Computed values

r2SCAN meta-GGA gives the (10-10) surface of TaW2 in P-3m1 (11.8 Å film) a work function of 4.19 eV.